Calculated properties

Crystal; Space group; System; Method; Valence band maximum below the vacuum level [eV]; lab value
rhombohedral GaS; R3m; nanosheet, 2 layers; PBE+D3(BJ); 5.93; GaS (P63/mmc): ionisation energy 6.5 eV
CdHgSe2; P3m1; (11-20) surface, 6.6 Å film; HSE06 hybrid DFT; 6.26; -
α-CdSO₄(1 0 0); -; 13.1 Å film; r2SCAN+D4; 7.98; -
rhombohedral ordered Ba₀.₅Ca₀.₅F₂(112̄0); R3̄m; 4.2 Å film; DFT (PBE); 6.84; -
monoclinic Li₄GeSiS₆(0 1 0); Cm; 17.7 Å film; HSEsol; 6.73; -
tetragonal NaInTe₂(1 0 1); I4/mcm; 8.1 Å film; DFT (PBEsol); 4.96; -
zinc-blende GaN(1 1 0); -; 9.5 Å film; DFT (PBE); 5.74; "GaN (P63mc): ionisation energy 7.5 eV (p-type; sum of electron affinity and band gap)"
orthorhombic HfO₂(1 0 0); Pca2₁; 5.3 Å film; PW91; 7.10; -